DFT results

compound, symmetry, method, result
IrCu₃H₆, P-31c, DFT (r2SCAN), formation enthalpy 0.1 eV/atom
KTaF₆, P-31c, hybrid DFT (HSE06), computed energy gap 8.8 eV